Simulation summary

Compound & Space group & Functional & Result & experimental value \\
\hline
Hf2WSiO8 & R3m & r2SCAN meta-GGA & calculated density 3.790 g cm⁻³; average distance from each atom to its closest neighbor 1.777 angstrom; length of lattice vector a 5.899 angstrom; lattice constant c 30.39 angstrom; average distance from the Hf site to its 4 nearest neighbors 1.938 angstrom & - \\
ZrSi & Cmmm & optB88-vdW & heat of formation -0.53 eV atom⁻¹ & ZrSi (phase not stated): formation enthalpy = -154.9 kJ/mol, or -0.8027 eV/atom \\